{"compound": "Ru", "space_group": "P63/mmc", "system": "Be on Ru's site at the coherent twin boundary on (10-11)", "method": "RPBE on r²SCAN geometries", "remark": "not checked against measurements", "segregation energy (on the tighter site in the fault plane, negative if bound) [eV]": -0.683}
{"compound": "InP", "space_group": "F-43m", "system": "Si on In's site at the antiphase boundary on (110), after sliding sideways from the ideal structure, charge +1", "method": "PBEsol on r²SCAN geometries", "remark": "not checked against measurements; the reference site may not be converged", "segregation energy (on the site nearest the fault plane, negative if bound) [eV]": -0.076}
{"compound": "carborundum", "space_group": "P63mc", "system": "nitrogen occupying the silicon site at a triple Shockley fault with (5,3) stacking on the (0001) plane, 4H polytype, Zhdanov stacking sequence running towards the silicon face, in the +1 charge state", "method": "PBEsol on rescaled r²SCAN geometries (VASP)", "remark": "not checked against measurements; uncertain by about 0.01 eV from the potential step across the fault", "segregation energy (on the site nearest the fault plane, negative if bound, from the bulk's cubic site, from the side of the polar fault on which the guest's energy is lower) [eV]": 0.190, "segregation energy (on the lowest site near the fault, negative if bound, from the bulk's cubic site, from the side of the polar fault on which the guest's energy is lower) [eV]": 0.114}
{"compound": "gallium(III) antimonide", "space_group": "F-43m", "system": "Al_Ga at the (111) CTB, ortho-twin, in the 0 charge state", "method": "PBEsol on r²SCAN geometries", "remark": "not checked against measurements", "segregation energy (on the site nearest the fault plane, negative if bound) [eV]": -0.004, "segregation energy (on the lowest site near the fault, negative if bound) [eV]": -0.010}
{"compound": "InN", "space_group": "P63mc", "system": "Se on N's site at the I1 stacking fault on (0001), charge +1", "method": "PBEsol on r²SCAN geometries", "remark": "not checked against measurements", "segregation energy (on the site nearest the fault plane, negative if bound, from the side of the polar fault on which the guest's energy is lower) [eV]": 0.007, "segregation energy (on the lowest site near the fault, negative if bound, from the side of the polar fault on which the guest's energy is lower) [eV]": -0.029}
{"compound": "rhenium", "space_group": "P63/mmc", "system": "substitutional S solute on the Re site at the (0001) deformation fault (I2)", "method": "PBEsol on r²SCAN geometries", "remark": "not checked against measurements; the reference site may not be converged; a lower structure may be missing", "segregation energy (on the site nearest the fault plane, negative if bound) [eV]": 0.263, "segregation energy (on the lowest site near the fault, negative if bound) [eV]": -0.076}
{"compound": "gallium(III) phosphide", "space_group": "F-43m", "system": "Y_Ga at the (111) CTB, ortho-twin, in the 0 charge state", "method": "PBEsol on rescaled r²SCAN geometries (VASP)", "remark": "not checked against measurements", "segregation energy (on the site nearest the fault plane, negative if bound) [eV]": -0.058, "segregation energy (on the lowest site near the fault, negative if bound) [eV]": -0.111}
{"compound": "elemental silver", "space_group": "Fm-3m", "system": "Ta_Ag at the (111) CTB", "method": "r2SCAN", "remark": "not checked against measurements", "segregation energy (on the site nearest the fault plane, negative if bound) [eV]": 0.069, "segregation energy (on the lowest site near the fault, negative if bound) [eV]": 0.009}
{"compound": "gallium(III) nitride", "space_group": "P63mc", "system": "As substituting for Ga at a prismatic stacking fault (PSF) on (11-20), 1/2[1-101] translation, in the 0 charge state", "method": "r2SCAN", "remark": "not checked against measurements", "segregation energy (on the site nearest the fault plane, negative if bound) [eV]": -1.233}
{"compound": "C", "space_group": "Fd-3m", "system": "Al on C's site at the intrinsic stacking fault on (111), charge -1", "method": "r²SCAN (VASP)", "remark": "not checked against measurements", "segregation energy (on the site nearest the fault plane, negative if bound) [eV]": -0.603}
{"compound": "Br substituting for one Si atom at a depth of 3.0 Å in Co/Si-terminated CoSi(100)", "method": "r²SCAN+rVV10 on rescaled rev-vdW-DF2 geometries", "remark": "the same calculation in rev-vdW-DF2 missed its lab check on pure metals; the slab may have a lower magnetic state", "segregation energy (from the like site 4.4 Å deep, negative if this site is favored) [eV]": -0.43}
{"compound": "zinc(II) oxide", "space_group": "P63mc", "system": "Al substituting for Zn at an IDB*-type inversion domain boundary on (10-10), in the q = +1 charge state", "method": "HSE06 on r²SCAN geometries", "remark": "not checked against measurements", "segregation energy (on the site nearest the fault plane, negative if bound) [eV]": 0.031, "segregation energy (on the lowest site near the fault, negative if bound) [eV]": -0.117}
{"compound": "tantalum metal", "space_group": "Im-3m", "system": "Ta-site Ni at the energy barrier top for 1/2[1-11] shear on (110)", "method": "PBEsol on r²SCAN geometries", "remark": "not checked against measurements", "segregation energy (on the site nearest the fault plane, negative if bound) [eV]": -0.059}
{"compound": "gold", "space_group": "Fm-3m", "system": "Y_Au at the ISF on the (111) plane", "method": "r²SCAN (VASP)", "remark": "not checked against measurements", "segregation energy (on the site nearest the fault plane, negative if bound) [eV]": -0.032}
{"compound": "boron nitride", "space_group": "F-43m", "system": "Si_N at the ISF on the (111) plane, in the q = -1 charge state", "method": "HSE06 on r²SCAN geometries", "remark": "not checked against measurements", "segregation energy (on the site nearest the fault plane, negative if bound, from the side of the polar fault on which the guest's energy is lower) [eV]": -0.176}
{"compound": "As in place of one Ni atom 0.5 Å below the Ni/Si-terminated NiSi(111) surface", "system": "axes b < a < c, As relaxes off the site", "method": "r²SCAN+rVV10 on rescaled rev-vdW-DF2 geometries", "remark": "the same calculation in rev-vdW-DF2 missed its lab check on pure metals; reference state: metastable, as a structure with a displaced host atom lies over 1 eV lower", "segregation energy (from the like site 4.0 Å deep, negative if this site is favored) [eV]": -2.86}
{"compound": "Al", "space_group": "Fm-3m", "system": "Zn on Al's site at the intrinsic stacking fault on (111)", "method": "PBEsol on rescaled r²SCAN geometries (VASP)", "remark": "not checked against measurements", "segregation energy (on the site nearest the fault plane, negative if bound) [eV]": 0.008, "segregation energy (on the lowest site near the fault, negative if bound) [eV]": -0.010}
{"compound": "Rh", "space_group": "Fm-3m", "system": "Te on Rh's site at the coherent twin boundary on (111)", "method": "r2SCAN", "remark": "not checked against measurements", "segregation energy (on the site nearest the fault plane, negative if bound) [eV]": -0.038, "segregation energy (on the lowest site near the fault, negative if bound) [eV]": -0.050}
{"compound": "indium(III) arsenide", "space_group": "F-43m", "system": "Tl_In at the ISF on the (111) plane, in the q = 0 charge state", "method": "r²SCAN (VASP)", "remark": "not checked against measurements", "segregation energy (on the site nearest the fault plane, negative if bound) [eV]": 0.008, "segregation energy (on the lowest site near the fault, negative if bound) [eV]": 0.000, "change in the fault energy per 1% of sites (of the In sites, estimated for a dilute random solution) [mJ/m²]": 0.2}
{"compound": "NiAl", "space_group": "Pm-3m", "system": "V on Al's site at the antiphase boundary on (110), with a shift of 1/2[1-11], after sliding sideways from the ideal structure", "method": "RPBE on r²SCAN geometries", "remark": "not checked against measurements", "segregation energy (on the site nearest the fault plane, negative if bound) [eV]": -0.135}
{"compound": "titanium mononitride", "space_group": "Fm-3m", "system": "Mo replacing Ti at the metal-centered coherent twin boundary (cations on the twin plane), (111),", "method": "PBEsol on r²SCAN geometries", "remark": "not checked against measurements; the reference site may not be converged", "segregation energy (on the site nearest the fault plane, negative if bound) [eV]": -0.481}
{"compound": "scandium trialuminide", "space_group": "Pm-3m", "system": "gallium on the scandium sublattice at an SISF on (111), displacement vector 1/3[-1-12]", "method": "RPBE on r²SCAN geometries", "remark": "not checked against measurements", "segregation energy (on the site nearest the fault plane, negative if bound) [eV]": -0.343}
{"compound": "elemental silicon", "space_group": "Fd-3m", "system": "Pt in an interstitial site at the intrinsic (111) stacking fault, in the q = 0 charge state", "method": "r²SCAN (VASP)", "remark": "not checked against measurements", "segregation energy (on the lowest site in the fault, negative if bound) [eV]": -0.425}
{"compound": "zinc telluride", "space_group": "F-43m", "system": "Cu_Zn at the ISF on the (111) plane, in the q = -1 charge state", "method": "r2SCAN", "remark": "not checked against measurements", "segregation energy (on the site nearest the fault plane, negative if bound, from the side of the polar fault on which the guest's energy is lower) [eV]": 0.032, "segregation energy (on the lowest site near the fault, negative if bound, from the side of the polar fault on which the guest's energy is lower) [eV]": 0.015}
{"compound": "GaAs", "space_group": "F-43m", "system": "Sc on Ga's site at the antiphase boundary on (110), after sliding sideways from the ideal structure, charge 0", "method": "r²SCAN (VASP)", "remark": "not checked against measurements; the reference site may not be converged", "segregation energy (on the site nearest the fault plane, negative if bound) [eV]": 0.781, "segregation energy (on the lowest site near the fault, negative if bound) [eV]": -0.104}
{"compound": "substitutional S on the Si site 0.6 Å below the Ni-terminated δ-Ni2Si(100) surface", "system": "b < a < c setting, S relaxes off-site", "method": "rev-vdW-DF2", "remark": "this method missed its lab check on pure metals", "segregation energy (from the like site 3.5 Å deep, negative if this site is favored) [eV]": -2.06}
{"compound": "Hf_Ir in IrSi(011) (Si-terminated, site depth 0.8 Å)", "system": "crystal axes b, a, c in order of increasing length", "method": "rev-vdW-DF2", "remark": "this method missed its lab check on pure metals; reference state: a whole plane shifted sideways, so it may depend on the slab's size", "segregation energy (from the like site 3.5 Å deep, negative if this site is favored) [eV]": 0.16}
{"compound": "Cu", "space_group": "Fm-3m", "system": "Pb on Cu's site at the extrinsic stacking fault on (111)", "method": "RPBE on r²SCAN geometries", "remark": "not checked against measurements", "segregation energy (on the site nearest the fault plane, negative if bound) [eV]": -0.063}
{"compound": "W_Si in ScSi(010) (Sc-terminated, site depth 2.1 Å)", "system": "axes c < a < b, W relaxes off the site", "method": "rev-vdW-DF2", "remark": "this method missed its lab check on pure metals; a host atom moved far off its site; reference state: run without spin, though it may be magnetic", "segregation energy (from the like site 5.4 Å deep, negative if this site is favored) [eV]": -0.48}
{"compound": "germanium", "space_group": "Fd-3m", "system": "As_Ge at the ISF on the (111) plane, in the q = +1 charge state", "method": "HSE06 on r²SCAN geometries (VASP)", "remark": "not checked against measurements", "segregation energy (on the site nearest the fault plane, negative if bound) [eV]": -0.026}
{"compound": "aluminium phosphide", "space_group": "F-43m", "system": "Mn_Al at the ISF on the (111) plane, in the q = -1 charge state", "method": "HSE06 on r²SCAN geometries", "remark": "not checked against measurements", "segregation energy (on the site nearest the fault plane, negative if bound, from the side of the polar fault on which the guest's energy is lower) [eV]": 0.009, "segregation energy (on the lowest site near the fault, negative if bound, from the side of the polar fault on which the guest's energy is lower) [eV]": -0.017}
{"compound": "AlN", "space_group": "P63mc", "system": "S on N's site at the prismatic stacking fault on (11-20), with a shift of 1/2[1-101], charge +1", "method": "r2SCAN", "remark": "not checked against measurements", "segregation energy (on the site nearest the fault plane, negative if bound) [eV]": -0.423}